## γ-Ca3(PO4)2, O vacancy, 18h site at (0.16, 0.84, 0.57)
r2SCAN with HSE06 band edges results
remark: further charges may be stable
transition level above valence band (+2/0): 3.41 eV
transition level below conduction band (+2/0): 4.08 eV

## Sc3AlN2 (P63/mmc), (10-10) surface, ending in 0.5 Al (out of ScAl) over Sc (out of ScN), N (out of ScN), ScAl0.5 (out of ScAl) and ScN
DFT (r2SCAN) results
outer atoms move out from slab middle (Al): -0.43 Å

## Cr3Si-type V3Ge (1 1 0), top layer a half layer of Ge, then V
DFT (r2SCAN) results
work function: 4.51 eV

## Co2GeO4 (R-3m), (01-12) surface, ending in Co2O4 over Ge, from the bulk band edges
r2SCAN+U results
electron affinity: 3.64 eV